Calculated properties

Formula  Space group  Functional  Density [g/cm³]  Cohesive energy [eV/atom]
triclinic SnFe₁₆Sr₁₆Ba₇N₃₂  P1  DFT-r2SCAN  4.73  4.43